DFT results

- Cu₂Sr₃O₄I₂ (I4/mmm, no. 139): r2SCAN+U+rVV10 absolute local spin moment on Cu including SOC 0.56 Bohr magnetons